Calculated properties

Within ωB97M-V//ωB97X-D3(BJ), gaseous ZrCl2(hmds) (name: (bis(trimethylsilyl)amido)dichlorozirconium) (remark: not checked against measurements) is found to have an adiabatic electron affinity of 1.09 eV.
Within PBE0-D3(BJ)//ωB97X-D3(BJ), gaseous Al(OH2) (name: aquaaluminium) (remark: not checked against measurements; a structure keeps a stray imaginary mode; the neutral has a lower form; this method's vertical and adiabatic electronic energies are in an impossible order, so at least one is poor) is found to have an adiabatic electron affinity (the anion is rearranged) of 2.66 eV.
gaseous BCl2(OSiMe3) (name: dichloro(trimethylsiloxy)borane) was studied in CCSD(T)//ωB97X-D3(BJ) (remark: not checked against measurements; the ion is at best metastable; a dipole-bound anion wouldn't show in this basis), where its adiabatic electron affinity equals -0.19 eV.
gaseous Fe(CO)3(OH2) (name: aquatricarbonyliron) was studied in CCSD(T)//ωB97X-D3(BJ) (remark: not checked against measurements; spin-contaminated; a ground state's spin is unsure), where its adiabatic electron affinity (the anion is in loosely held pieces) equals 1.19 eV.
Within B2GP-PLYP-D3(BJ)//ωB97X-D3(BJ), gaseous Mn(SiH3)(CO)5 (name: pentacarbonyl(silyl)manganese) (remark: not checked against measurements) is found to have an adiabatic electron affinity of 1.02 eV and an anion vertical detachment energy of 2.72 eV.
gaseous SiI(OMe)3 (name: iodotrimethoxysilane) was studied in CCSD(T)//ωB97X-D3(BJ) (remark: not checked against measurements; the ion is at best metastable), where its adiabatic electron affinity equals -0.11 eV and its anion vertical detachment energy equals 1.97 eV.
gaseous Cr(CO)5(N2) (name: pentacarbonyl(dinitrogen)chromium) was studied in B2GP-PLYP-D3(BJ)//ωB97X-D3(BJ) (remark: not checked against measurements; spin-contaminated), where its adiabatic electron affinity (the anion is in loosely held pieces) equals 0.71 eV and its anion vertical detachment energy (the anion is in loosely held pieces) equals 2.05 eV.
Within ωB97M-V//ωB97X-D3(BJ), gaseous PCl(hmds) (name: (bis(trimethylsilyl)amido)chlorophosphorus) (remark: not checked against measurements) is found to have an adiabatic electron affinity of 1.42 eV.